Computed values

* molybdenum(VI) sulfide (MoS3), two-dimensional (2D) nanosheet: PBEsol ionization potential 6.51 eV
* AlS, sheet: LDA ionization potential 5.39 eV